Computed values

At the LAK on r²SCAN geometries level, an O atom (neighbours In at 2.07 Å (which has 5 O), In at 2.12 Å (6 O), In at 2.15 Å (6 O); 2.21 Å from the defect) at an O vacancy (charge +2; the missing O was bonded to 3 In; nearest metals In at 2.0 Å, In at 2.1 Å, In at 2.2 Å, In at 3.4 Å and In at 3.6 Å) in In₂O₃ in the amorphous phase (remark: such values missed their lab check; a learned potential made the glass) shows a ¹⁷O quadrupolar coupling constant C_Q of 4.73 MHz and a quadrupolar asymmetry of 0.50.
According to r²SCAN-D4/SMD//B3LYP-D4, the Si–N scission of a water-solvated silicon nitride cluster (Si(NHSiH₃)(NH₂)₂-NH₂) by H₃PO₄ in combination with the H₃O⁺ cation (3 extra explicit H2O, [preassociated etchant] = 1 M, associative mechanism) (remark: this method missed its lab check) has a relative Gibbs energy of the pre-reactive complex (25 °C, separated reactants as zero) of -41.8 kJ mol⁻¹, a ΔG‡(TS1) vs. separated reactants (Si–O formation, 25 °C) of -24.6 kJ mol⁻¹, a ΔG(INT1, adduct) at 25 °C relative to separated reactants of -99.1 kJ mol⁻¹, a second-intermediate free energy referenced to the free reactants (adduct, 25 °C) of -97.9 kJ mol⁻¹, a G(TS2) − G(separated reactants) for the Si–N bond-breaking step at 25 °C of -64.7 kJ mol⁻¹ and a ΔG(separated reactants → product complex) at 25 °C of -165.8 kJ mol⁻¹.
At the optB88-vdW on rev-vdW-DF2 geometries level, an ordered monolayer of the sulfonic acid C6H6O3S (R-SO3H → RSO3* + H*, R = phenyl, H* on a surface anion) on bare rutile GeO₂(110) (coverage 4.2 molecules nm⁻², 3 per surface cell) (remark: this kind of calculation missed its lab check; sensitive to the slab's thickness; such changes were mostly too negative; not every molecule is bonded to the surface; protons moved, so the layer isn't quite the equation's product) shows a work function shift ΔΦ on coating (vacuum-level step, excluding band bending) of -2.60 eV.
At the r²SCAN level, F at the coincidence interface of Ru(0001) with O-terminated α-quartz SiO2(0001) (most stable interstitial site, one solute atom per 0.82 nm², matched at 13:4 surface cells, rotated by 13.9°, SiO2 strained by -0.9% and -0.9%) (remark: not checked against measurements; an idealized interface, with no sites tried inside the SiO2; may depend strongly on the coverage; an atom of the other material was displaced) shows an energy of the segregated solute minus that of the solute on a substitutional site in bulk Ru of -4.88 eV.
According to HISS, a defect pair of nitrogen on the oxygen site and a hydrogen interstitial defect in β-gallium sesquioxide (on O bonded to 3 Ga at 1.87 Å on average, magnetization 1 μB per cell at charge +1 and 0 μB per cell at charge 0, not the lowest-energy form at charge 0) (remark: one charge is never the lowest (negative U); the host also self-traps holes; such values missed their lab check) has a classical (Franck-Condon) emission energy for radiative hole capture at charge 0 of 2.16 eV and a vertical excitation energy from the VBM to the defect level, initial charge state +1 of 4.55 eV.
According to RPBE, a single In atom adsorbed at the B step edge (triangular microfacet) of Ir(111) (remark: the same calculation in r2SCAN+rVV10 missed its lab check on barriers) has an upper-terrace surface diffusion activation energy, hop mechanism of 0.042 eV, a step-edge diffusion barrier (hopping along the step's foot) of 0.213 eV, an energy barrier for an adatom at the upper step edge to hop down to the lower terrace of 0.126 eV and an Ehrlich–Schwöbel barrier via hopping (saddle-point energy at the step minus that on the terrace) of 0.019 eV.
At the PBEsol level, argon interstitial migration in rutile tin(IV) oxide (path: the lowest for long-range travel along one line, charge 0) (remark: not checked against measurements) shows a migration barrier of 0.22 eV, a migration volume (positive if pressure raises the barrier) of 1.2 Å3, a biaxial strain sensitivity of the activation energy for migration, (001) plane, tension positive of -21 meV/%, a min. dE_m/dε over orientations (uniaxial stress ∥ [100], tensile ε > 0) of -10 meV/% and a (∂Em/∂ε)_max over orientations, uniaxial stress along [100], tension positive of 1 meV/%.
According to ωB97M-V/SMD//B3LYP-D4, cleavage of the Si-O bond in Si(CF₃)(OH)₂-OSiH₃ by aqueous HF₂⁻, a cluster model for low-k dielectrics and silane monolayers (extra explicit waters: 3, etchant: 1 M, mechanism: associative) (remark: this method missed its lab check) has an effective activation Gibbs energy at 25 °C (maximum rise above the lowest preceding minimum, reactants included) of 32.1 kJ mol⁻¹ and a lg(k/s⁻¹) per bond from Eyring theory at 25 °C and c(etchant) = 1 mol/L of 7.2.
According to ωB97M-V//ωB97X-D3(BJ), the gas-phase ligand-exchange reaction Ta(C₂H₅)(CH₃)₃Cl + Zn(C₂H₅)₂ → Ta(C₂H₅)₂(CH₃)₃ + Zn(C₂H₅)Cl (remark: not checked against measurements; the saddle lies below the separated products) has an enthalpy of activation at 298 K (singlet pathway, from separated reactants) of 16.7 kJ mol⁻¹.
According to DD-PBE0 on HSE06 geometries, tungsten on the titanium site in rutile (titanium(IV) oxide) (charge 0, spin 1, about Cs symmetry, nucleus: Ti with 6 O at 1.88 to 2.01 Å, 2.89 Å from the atom with the most spin) (remark: not checked against measurements) has an e²qQ/h of ⁴⁷Ti of 20.6 MHz.
According to r²SCAN+rVV10, the band of the bend of GeH bonded to three Si (2 modes per cell) at the reacting site after the step H2O(g) → OH* + H* (at neighbouring atoms of two dimers in one row (bare Ge and bare Ge)) on clean Si(001)-2×1 (2.4 nm² cell) (remark: not checked against measurements; the product may have lower forms) has an infrared band strength per cell for out-of-plane polarisation of 0.0 km/mol.
According to HSE06, N on O's site next to Ta on Hf's site in monoclinic HfO2 [P21/c] (charge -1, spin 1/2, on the O site with 4 Hf at a mean 2.20 Å, about C1 symmetry) has a total spin-up minus spin-down population of the Hf atoms of 0.09 electrons, a total spin-up minus spin-down population of the N atoms of 0.03 electrons, a total spin-up minus spin-down population of the O atoms of 0.23 electrons and a total spin-up minus spin-down population of the Ta atoms of 0.66 electrons.
According to harmonic transition-state theory on optB88-vdW//rev-vdW-DF2, the reaction SiCl4* → SiCl3* + Cl* on Co/Si-terminated CoSi(100) precovered with 3.2 Me-amd per nm² (1.56 nm² cell, Me-amd: N,N'-dimethylacetamidinate) (remark: the same calculation in rev-vdW-DF2 missed its lab check on clean surfaces' barriers; the layer has a lower arrangement that the search missed; the barrier may be too low, as DFT didn't follow the whole path; a lower path may have been missed; may be too fast, as any rise to the separated fragments isn't counted) has a log10 of the forward rate constant in s⁻¹ at 200 °C of 9.4, a log10 of the forward rate constant in s⁻¹ at 300 °C of 10.0 and a log10 of the forward rate constant in s⁻¹ at 400 °C of 10.5.
At the r²SCAN+rVV10 with HSE06 band edges level, bismuth on the selenium site in alpha-germanium(II) selenide (Δμi = 0 for all elements, relative to the elemental phases) (remark: not checked against measurements) shows a defect formation enthalpy with the Fermi energy at midgap of 1.70 eV and a most stable charge state with the Fermi level at midgap of -1 e.
According to RPBE//r²SCAN+rVV10, the reaction N-AlMeCl* + H → N-AlCl* + CH4 (ligand's removal by a hydrogen atom; following N-H* + AlMe2Cl → N-AlMeCl* + CH4; the grafted Al is bonded to one N and one NH2 of the surface) on AlN(10-10), with one NH2 on each top Al and one H on each top N (0.93 nm² cell) (remark: not checked against measurements) has an activation energy Ea measured from the adsorbed state of 0.47 eV, a saddle-point energy relative to the reactant asymptote of 0.62 eV, a reverse activation energy relative to the adsorbed products of 2.24 eV and an overall activation energy (maximum energy increase from any state to any later state, including desorption) of 0.62 eV.
At the r²SCAN level, a regular In-O bond near the interface of Al2O3 on cation-terminated In0.5Ga0.5As(001) (0.5 Å into the amorphous Al2O3 from interface 1, the upper cation-terminated (001) face of In0.5Ga0.5As against Al2O3, total charge 0, reaction: among the atoms of In-O + H2, a step that breaks As-In, As-In, Ga-O, In-O and H-H and forms In-O, In-O, Ga-H and O-H) (remark: one path at one site in one model; not checked against measurements) shows an energy of the initial state with respect to the neutral site plus free H₂ of 0.51 eV.
According to r²SCAN with half a core hole, an O atom (of a hydroxyl; neighbours Ga at 1.88 Å (which has 5 O), Zn at 1.90 Å (4 O); H at 0.989 Å; 0.99 Å from the defect) at interstitial H (charge +1; as a hydroxyl; nearest metals Ga at 2.4 Å, Zn at 2.5 Å, Zn at 2.6 Å, Ga at 2.7 Å and Ga at 3.0 Å) in amorphous Ga-Zn oxide (Ga:Zn = 2:1) (remark: such values missed their lab check; a learned potential made the glass; includes a lasting rearrangement of the glass) has an O K-edge absorption onset shift relative to the same atom without the defect of 1.53 eV and a shift of the intensity-weighted mean energy of the O K-edge absorption vs. the same atom with the defect absent of 1.57 eV.
According to DD-r²SCAN, a defect pair of carbon on the oxygen site and carbon on the silicon site in low quartz (silicon(IV) oxide) (charge-state-specific ground-state geometry) (remark: not checked against measurements) has a relaxation volume in charge state +2 with the Fermi level at the valence band maximum of -29.8 Å3, a relaxation volume ΔV_rel of the +2 charge state, Fermi energy at the conduction band edge of 11.5 Å3, a change in formation energy per unit tensile biaxial strain in the (001) plane for charge state +2 with the Fermi level at the valence band maximum of 221 meV/%, a rate of change of the formation energy with uniaxial-stress tensile strain along [100], q = +2, Fermi energy at the valence band edge, lowest value over orientations of 41 meV/% and an upper limit over orientations of the formation energy vs. tensile strain slope, uniaxial stress along [100], charge +2, Fermi energy at the valence band edge of 168 meV/%.
According to BEEF-vdW on rescaled rev-vdW-DF2 geometries, P diffusion into the Si-terminated (112) surface of tetragonal MoSi₂ (1.2 × 10¹⁴ P atoms/cm², migration from the most favorable site no deeper than 2.15 Å to the most favorable one 2.15–4.3 Å deep) (remark: not checked against measurements; a host atom moved far off its site; metastable, as a structure with a displaced host atom lies over 1 eV lower; the saddle leads to a state with a displaced host atom; not the effective barrier, as the route passes a lower minimum that would trap the atom) has a saddle-point energy relative to the initial site, ZPE not included of 1.63 eV.
According to r²SCAN, C on O's site next to Y on Hf's site in HfZrO4 [Pc] (polar orthorhombic phase, Hf and Zr in alternate (001) planes, charge +1, on the O site with 2 Zr at 2.04 to 2.16 Å and 1 Hf at 2.13 Å) has a Bader charge of one Hf atom 3.7 Å from the defect center of 2.66 e, a Bader charge of one O atom 3.9 Å from the defect center of -1.33 e, a Bader charge of one O atom 4.0 Å from the defect center of -1.34 e and a Bader charge of one Hf atom 4.6 Å from the defect center of 2.66 e.
At the harmonic transition-state theory on r²SCAN+rVV10//rev-vdW-DF2 level, (CH₃)₃CNH₂* → CH₃C(CH₂)(CH₃)NH₂* + H* on EtCp-precovered Mo(110) (2.3 EtCp/nm²) (1.75 nm² surface supercell) (remark: the same calculation in rev-vdW-DF2 missed its lab check on clean surfaces' barriers; any barrier to entering the layer is left out; may be too fast, as any rise to the separated fragments isn't counted) shows a log10 of the probability of reaction per impinging gas molecule at 300 °C, provided the layer does not block it of -4.0.
According to HSE06, N_Si near the SiO₂/Si(001) interface (2.9 Å into the Si from interface 2, at a site bonded to 4 Si, Fermi level at the VBM of Si, against N2 molecules and Si) (remark: one site in one model; not checked against measurements) has a formation energy for a defect charge of +1 of 1.48 eV, a formation energy for a defect charge of 0 of 1.62 eV and a formation energy for a defect charge of -1 of 2.49 eV.
According to r²SCAN with semicore states, a Ga atom (bonded to 4 O at 1.82 to 1.89 Å) in a-In–Ga–Zn–O with cation ratio In:Ga:Zn = 2:3:1 (pristine, quenched model 3) (remark: such values missed their lab check; a learned potential made the glass) has a ⁷¹Ga QCC (C_Q) of 18.5 MHz.
According to PBEsol, diffusion of the interstitial B along the Σ11 (113)[1-10] symmetric tilt grain boundary in fluorite NiSi2 (remark: not checked against measurements; some host atoms leave their sites in the lowest form) has a migration barrier Em, [33-2] direction of 2.29 eV.
At the dielectric-dependent range-separated hybrid r²SCAN level, rhenium atom replacing indium in a free-standing InSe monolayer (remark: such values missed their lab check) shows an ε(1+/0) − Ev of 1.22 eV, an Ec − ε(1+/0) of 1.96 eV, a (+1/0) transition level referenced to vacuum of -5.72 eV, an ε(0/1-) − Ev of 2.49 eV, an Ec − ε(0/1-) of 0.69 eV and a (0/-1) transition level referenced to vacuum of -4.46 eV.
At the HSE06 level, molybdenum on the zinc site in wurtzite zinc monoxide (charge +2, spin 1, about C3v symmetry, nucleus: Mo with 5 O at 1.91 to 2.19 Å, part of the defect and with the most spin) (remark: not checked against measurements) shows a ⁹⁵Mo quadrupolar coupling constant CQ of 6.69 MHz and a η_EFG of 0.00.
At the r²SCAN level, a Zn atom (bonded to 4 O; 3.48 Å from the defect) at an O vacancy (charge +2; the missing O was bonded to 1 Ga and 2 Zn; nearest metals Zn at 2.2 Å, Zn at 2.3 Å, Ga at 2.7 Å, Ga at 3.1 Å and Zn at 3.3 Å) in Ga-Zn-O in the amorphous phase (Ga:Zn at. ratio 1:5) (remark: such values missed their lab check; a learned potential made the glass; includes a lasting rearrangement of the glass) shows a C_Q(⁶⁷Zn) of -13.0 MHz and a quadrupolar asymmetry of 0.67.
At the harmonic transition-state theory on optB88-vdW//rev-vdW-DF2 level, bond scission in SiH₂I₂* yielding SiH₂I* + I* on Si-terminated TaSi₂(10-12) after adsorption of an additional 11.8 Si atoms nm⁻² (1.53 nm² surface supercell) (remark: the same calculation in rev-vdW-DF2 missed its lab check on clean surfaces' barriers) shows a log10 of the forward rate constant in s⁻¹ at 200 °C of 8.3, a log10 of the forward rate constant in s⁻¹ at 300 °C of 9.0, a log10 of the forward rate constant in s⁻¹ at 400 °C of 9.5, a log10(k_rev/s⁻¹) at 300 °C, per site at unit coverages of -1.1 and a log10 of the reactive sticking coefficient at 300 °C of -1.1.
According to CCSD(T)//ωB97X-D3(BJ), the gas-phase ion-pair formation e⁻ + SeMe(OSiMe3) → SeMe⁻ + OSiMe3⁺ (rearranged) + e⁻ (remark: not checked against measurements) has a thermochemical threshold Eth(0 K) of 7.17 eV.
According to HSE06 on r²SCAN geometries, an O atom (bonded to 3 In; 1.61 Å from the defect) at interstitial H (charge +1; as a hydroxyl; nearest metals In at 2.6 Å, In at 2.7 Å, In at 2.8 Å, In at 2.9 Å and In at 3.0 Å) in In-Zn-O in the amorphous phase (In:Zn at. ratio 2:1) (remark: such values missed their lab check; a learned potential made the glass) has a ¹⁷O quadrupolar coupling constant C_Q of -4.94 MHz.
At the RPBE//rev-vdW-DF2 level, the reaction Ni(CH2CHCH2)(Cp)* → Ni(Cp)* + CH2CHCH2* on Al-terminated Ni2Al3(10-11) shows a forward activation barrier from the adsorbed reactant of 0.65 eV and an ETS − E(gas-phase reactant) of 0.28 eV.
According to r²SCAN with a full core hole, an O atom (neighbours Zn at 2.05 Å (which has 4 O), In at 2.13 Å (5 O), In at 2.14 Å (5 O), In at 2.24 Å (5 O)) in amorphous InGaZnO4 (cooled at 270 K/ps) (defect-free, quenched sample 8, 1 eV broadening, energy scale calibrated to ZnO's measured peak) (remark: such values missed their lab check; a learned potential made the glass) has an O K-edge XANES onset energy at σ = 0.25 Mb of 531.91 eV, an O K-edge XAS centroid (528–548 eV) of 538.02 eV, an O K-edge XANES peak energy (peak 1 of 3) of 533.2 eV, an absorption peak position E_peak at the O K edge (peak 2 of 3) of 538.2 eV and an O K-edge photoabsorption peak location (no. 3 of 3) of 542.7 eV.